First-principles data

D019 WIr3 (space group P6_3/mmc, No. 194), As substitutional on W (AsW), 1 of 6 replaced
functional: MS1
density of states within about 0.4 eV of the Fermi level: 0.534 states/eV per atom

NiGaO3, thin film exposing the (001) face, thickness ≈ 9 Å, indexed as {0001} in the underlying hexagonal cell, Al substituted for the outermost Ga
functional: HSE06
calculated band gap: 2.02 eV

TiV2WN2 (space group Imm2, No. 44), (010) surface, 6.3 Å thin film
functional: r2SCAN
mean distance to the nearest neighbour: 1.986 Å
distance between the film's outermost nuclei: 4.636 Å
shortest distance between two atoms: 1.946 Å

Ti2WC2 (space group R3m, No. 160), Nb substitutional on Ti (NbTi) (3-fold site), 1 of 14 replaced
functional: r2SCAN
substitution energy: 0.38 eV

InSb5Se4Te5 (space group Cm, No. 8), two-dimensional crystal, 2 layers thick
functional: sX-LDA
remark: doubtful
ionization energy: 5.21 eV

BaIr4Ge6 (space group I-42m, No. 121)
functional: PBEsol
volume: 18.3 Å³ per atom

TaTiNb22 (space group C2/m, No. 12)
functional: SOGGA11
density of states within about 0.4 eV of the Fermi level: 1.450 states/eV per atom

Ce4B3C5 (space group Pmm2, No. 25)
functional: r2SCAN
formation energy: -0.45 eV per atom

ordered GaAs0.5Sb0.5 (space group Pmn2_1, No. 31), (100) surface, 6.2 Å thin film
functional: HISS
calculated smallest direct gap: 0.851 eV
observed: bulk GaAs0.5Sb0.5 (alloy, F-43m): band gap = 0.81 eV

NiAuSn6 (space group R-3, No. 148), (10-10) surface, 5.5 Å thin film
functional: TM
remark: doubtful: it includes the strain energy of another functional's geometry
surface energy: 0.57 J/m²

CaIrP (space group P2_13, No. 198), Co substitutional on Ir (CoIr), 1 of 8 replaced
functional: PBEsol
density of states within about 0.4 eV of the Fermi level: 0.276 states/eV per atom

Mg4LaCu (space group P-62m, No. 189), Ca substitutional on Mg (CaMg) (next to 2 Cu, 2 La and 8 Mg), 1 of 24 replaced
functional: LDA
density of states within about 0.4 eV of the Fermi level: 0.605 states/eV per atom

fluorite PaO2, (110) surface, 3.8 Å thin film
functional: r2SCAN+SOC
density of states within about 0.2 eV of the Fermi level: 1.474 states/eV per atom

Sr2MgSb2 (space group Cmc2_1, No. 36), (100) surface, 4.7 Å thin film
functional: r2SCAN
calculated band gap: 0.81 eV

Sc3Te2S2 (space group P-1, No. 2), Br substitutional on S (BrS), 1 of 10 replaced
functional: optB88-vdW
density of states within about 0.4 eV of the Fermi level: 0.396 states/eV per atom

Ta10Nb3 (space group P-1, No. 2), (010) surface, 10.8 Å thin film
functional: r2SCAN
work function: 3.87 eV

Ba3Sr2Ca (space group Cmmm)
functional: r2SCAN+SOC
calculated band gap: 0.00 eV

HfZr2Ag, (110) film, about 9 Å thick
functional: PBEsol
work function: 3.89 eV

Ba2TiFeO6 (space group Fm-3m)
functional: r2SCAN+rVV10
density of states within about 0.4 eV of the Fermi level: 0.165 states/eV per atom
spin polarisation near the Fermi level: 89.97 %
largest spin moment on one atom: 3.447 μB

MgZrRhZn (space group F-43m, No. 216), neutral Rh antisite on the Zr site (RhZr), supercell size: 32 atoms
functional: HSE06
density of states within about 0.4 eV of the Fermi level: 0.425 states/eV per atom

Cs2MoOCl5 (space group I4mm), (100) surface, 14.3 Å film
functional: PBEsol
magnetic moment: 0.11 μB per atom

NiCuC4N4, neutral C vacancy (VC) in a sheet, supercell size: 20 atoms
functional: PBEsol
ionization energy: 6.41 eV

ordered Cd0.2Hg0.8Te (space group Imm2, No. 44)
functional: HLE16
remark: doubtful: so small a gap may close between the k-points
calculated band gap: 0.08 eV
observed: Cd0.2Hg0.8Te (alloy, F-43m): band gap = 0.16 eV (298 K, optical absorption)

Ba2SrAg6 (space group P-31m, No. 162), neutral H at an interstitial site (H_i), 27-atom supercell, elemental reference states
functional: SevenNet-0 (machine-learned potential)
formation energy: -0.15 eV

Cu3AgZn2Sn2S8 (space group P1)
functional: revM06
calculated band gap: 2.53 eV

Y2Co3ZnGe4 (space group P-4m2, No. 115)
functional: PBEsol+DMFT
largest lasting moment of a d shell in the paramagnet: 0.669 μB
largest instantaneous moment of a d shell: 1.536 μB

LaRu2GeP (space group I4mm, No. 107), (100) surface, 6.2 Å thin film
functional: r2SCAN
surface energy: 1.88 J/m²

ordered Hf0.5Zr0.5As0.5P0.5 (space group P-6m2, No. 187)
functional: PBEsol
lowest optical phonon at the zone centre (negative if imaginary): 90.26 cm⁻¹

LaFeO3 (space group Imma, No. 74), neutral Fe antisite on the La site (FeLa), 40-atom supercell, elemental reference states
functional: r2SCAN
formation energy: 7.57 eV

Au4InGa2, thin film exposing the (10-11) face, ca. 11 Å thick, in the ordered crystal's own setting, outermost Ga sites occupied by Al
functional: r2SCAN
calculated band gap: 0.00 eV

ordered In0.2Al0.8P (space group I-4, No. 82)
functional: r2SCAN+D3(BJ)-ATM
hole mass (harmonic mean over directions): 0.345 m_e

Zr4Zn3Al (space group P4/mmm, No. 123), (110) surface, 4.3 Å thin film
functional: optPBE-vdW
density of states within about 0.2 eV of the Fermi level: 1.353 states/eV per atom